tetragonal AlN2Ti (#123), (0 0 1) surface; the study of adsorption in the RPA (on RPBE's orbitals and structures); RPA site-preference energy of CO (top minus best other site) -0.05 eV
hexagonal Cu2Rh3Sb (#189), (11-21) surface, sites: 2; the study of adsorption in the RPA (on RPBE's orbitals and structures); RPA site-preference energy of CO (top minus best other site) -0.02 eV
hexagonal B6NbSc2 (#191), (11-21) surface; the study of adsorption in the RPA (on RPBE's orbitals and structures); RPA site-preference energy of CO (top minus best other site) 0.37 eV
orthorhombic MoNb (#65), (0 1 0) surface, sites: 2; the study of adsorption in the RPA (on RPBE's orbitals and structures); RPA site-preference energy of CO (top minus best other site) 0.40 eV
orthorhombic CuEr2Ni (#38), (0 0 1) surface; the study of adsorption in the RPA (on RPBE's orbitals and structures); RPA site-preference energy of CO (top minus best other site) 0.41 eV
orthorhombic CoNi2Ta (#38), (1 0 0) surface; the study of adsorption in the RPA (on RPBE's orbitals and structures); RPA site-preference energy of CO (top minus best other site) -0.09 eV
Re2N (P63/mmc), (0001) surface; the study of adsorption in the RPA (on RPBE's orbitals and structures); RPA site-preference energy of CO (top minus best other site) -0.45 eV
L12 GaPt3 (#221), (1 1 1) surface; the study of adsorption in the RPA (on RPBE's orbitals and structures); RPA site-preference energy of CO (top minus best other site) -0.03 eV